1. In$_6$AsSb$_5$ [Amm2, No. 38], (110) surface, 8.4 Å thick film: r2SCAN calculated band gap 0.00 eV
2. CaSr$_2$Ba$_3$ [Cmmm, No. 65], (100) surface, 9.9 Å thick film: r2SCAN calculated band gap 0.00 eV
3. Bi$_3$Sb$_3$S$_4$Te$_5$ [P1, No. 1], free-standing 2D crystal, 2L: SCAN calculated band gap 0.40 eV
4. CaAgF3 [R3c], (11-20) surface, 11.9 Å film: HSE06 calculated band gap 4.15 eV
5. HfSeTe [F$\bar{4}$3m, No. 216]: HSE06 calculated band gap 0.31 eV
6. alpha-cristobalite SiO2 [P41212]: SCAN+rVV10 calculated band gap 6.06 eV [experiment: SiO2 (quartz, P3121): band gap = 9.0 eV (approximate)]
7. RuWTi$_2$ [P4/mmm, No. 123], (110) surface, 6.5 Å thick film: PBEsol calculated band gap 0.00 eV
8. PdCs$_2$I$_2$Cl$_4$ [I4/mmm, No. 139], (100) surface, 4.0 Å thick film: HSE06 calculated band gap 2.32 eV
9. chalcopyrite ZnSiAs2 [I-42d]: DD-RSH-CAM calculated band gap 1.73 eV [experiment: band gap = 1.74 eV]
10. Ag$_3$Ni$_5$ [Cmmm, No. 65]: HISS calculated band gap 0.00 eV
11. titanium aluminide [Pmma, No. 51], (010) surface, 17.4 Å thick film: r2SCAN calculated band gap 0.00 eV [experiment: bulk TiAl (phase not stated): band gap = 0 eV (metallic, no gap)]
12. Nb2FePd [P4/mmm], (110) surface, 4.0 Å film: HISS calculated band gap 0.00 eV
13. MnNi3Ga, (110) film, about 8 Å thick (on the ordered crystal's own axes), with Pt for the outermost Ni: HSE06 calculated band gap 0.00 eV
14. GeSiC [I4$_1$md, No. 109], (110) surface, 14.2 Å thick film: HSE06 calculated band gap 0.47 eV
15. Al$_2$Mg$_2$Se$_3$Te$_2$ [P$\bar{3}$m1, No. 164], free-standing 2D crystal, 1-layer-thick film: HISS calculated band gap 3.17 eV
16. ordered Cs$_{0.5}$Rb$_{0.5}$LiMoO$_4$ [P3, No. 143]: LDA calculated band gap 4.60 eV